First-principles data

cobalt(III) chloride (CoCl3) (R-3, #148); rev-vdW-DF2 (remark: doubtful); lattice constant c 16.74 Å
Sc2IrAgAl4 (Amm2, #38), (010) biaxial strain, ε = -1.5%; DFT-PBEsol; density of states within about 0.2 eV of the Fermi level 0.469 states/eV per atom; energy relative to the unstrained cell 4.723 meV/atom; mean in-plane stress, positive in tension -2.864 GPa
MnFePtNi (Pmmm, #47); DFT-PBEsol (remark: doubtful); net moment 1.52 μB/atom
Ni8AuCuSn2 (P3m1, #156); MACE-MPA-0 (machine-learned potential); lowest optical phonon at the zone centre (negative if imaginary) 41.34 cm⁻¹
TlVN2 (Fd-3m); B3LYP; calculated band gap 1.62 eV
SnSiO3 (Cmcm, #63); DFT-PBEsol; energy of formation -2.00 eV/atom
In3S4 (C2/m); DFT (LDA); energy of formation -0.65 eV/atom
manganese ditelluride (MnTe2) (C2/m, #12); BEEF-vdW (remark: doubtful: it includes the strain energy of another functional's geometry); energy of formation -0.21 eV/atom; vs experimental value: MnTe2 (Pa-3): formation enthalpy = -30 kcal/mol (298 K)